Simulation summary

Co₃Cu₂(0 0 1) surface [No. 71], 12.1 Å film; LDA; surface energy γ 3.29 J/m^2
BiSb₃SeTe₅, two-dimensional crystal; r²SCAN+D4; E_vac − E_VBM 5.06 eV
CoTc₃ [No. 221]; MACE-MPA-0 (machine-learned potential); aggregate shear-wave velocity V_S 3.448 km s⁻¹; Debye temperature (elastic) 482.4 K
In4GaSbAs4 [Imm2]; PBEsol; E_form -0.19 eV/atom
ordered Ga₀.₅Al₀.₅As₀.₅P₀.₅(0 1 0) surface [No. 8], 5.9 Å film; r2SCAN; surface energy γ 0.92 J/m^2
SnSi₂Ge₃(1 0 0) surface [No. 31], 6.2 Å film, hydrogen-capped; rev-vdW-DF2; conduction band minimum below the vacuum level 3.46 eV
Ga₂AlSb₃ [No. 156]; PBE+D3; calculated energy gap between occupied and unoccupied states 0.079 eV
ordered W₀.₅Mo₀.₅Te₂ [No. 187], Mo_W× defect, 24-atom cell, from the pure elements; rev-vdW-DF2; E_f -0.63 eV
ordered Mg₀.₂₅Zn₀.₇₅O [No. 156], Cd_Mg defect, 1 in 4; PBEsol; energy of substitution 3.62 eV
B20 NiSi [P213], (001) surface, 11.2 Å film; optB88-vdW (remark: doubtful: it includes the strain energy of another functional's geometry); surface energy γ 0.77 J/m^2
Al6NP2As3 [Cm]; r²SCAN+D3(BJ); calculated band gap 0.74 eV
GaSb, (100)-oriented film, about 11 Å thick, with As for the outermost Sb; rev-vdW-DF2; density of states N(E) averaged over approximately E_F ± 0.2 eV 0.434 states/eV per atom
Ti₂CSi(1 0 0) surface [No. 11], 14.0 Å film; PET-OMAD-S (machine-learned potential); surface energy γ 1.46 J/m^2
orthorhombic Bi2Se3 [Pnma], (100) surface, 5.8 Å film; HSE06@PBE; calculated direct gap E_g,dir 1.786 eV; vs measured: bulk Bi2Se3 (tetradymite, R-3m): band gap 0.27 eV (298 K)
Au₂CuSn₃(101̄0) surface [No. 164], 11.1 Å film; r2SCAN (remark: doubtful: it includes the strain energy of another functional's geometry); surface energy γ 0.72 J/m^2
Mg₆SeTe₅ [No. 156]; WC; E_form -0.89 eV/atom
SrAl₂Si₂ [No. 164]; r2SCAN; density of states N(E) averaged over approximately E_F ± 0.2 eV 0.090 states/eV per atom
ZnSiN2 [R3m]; PBE0@PBE; calculated band gap 2.75 eV
Ca3MnO4 [C2/m], Sc substituting for Ca (site 1 of 2), under +0.5% of biaxial strain in the (010) plane ({110} on the underlying cubic axes), 16.7% Sc; PBEsol; net magnetic moment of the simulation cell (spin only) 9 Bohr magnetons; highest spin magnetic moment among all atomic sites 4.236 Bohr magnetons
La₃NbO₇ [No. 63]; WC (remark: doubtful: it includes the strain energy of another functional's geometry); E_form -3.42 eV/atom
ordered AgPTe₂.₅S₀.₅ [No. 5]; PBE; volume 29.1 Å³ per atom
CeIr2Si2 [P4/nmm], neutral Si vacancy (5-fold site), 30-atom cell; LDA (remark: doubtful); net magnetic moment of the simulation cell (spin only) 0.000 Bohr magnetons
MoB₄ [No. 71]; PBEsol; density of states N(E) averaged over approximately E_F ± 0.2 eV 0.080 states/eV per atom; G_H 252.8 GPa; Hill-averaged Young's modulus 588.4 GPa
ordered Ta₀.₈Nb₀.₂C [No. 166]; PET-MAD-S 1.6 (machine-learned potential); G_H 135.8 GPa; Hill-averaged Young's modulus 344.3 GPa; single-crystal elastic constant C11 421.3 GPa; single-crystal elastic constant C12 131.8 GPa; single-crystal elastic constant C13 189.3 GPa; single-crystal elastic constant C33 358.0 GPa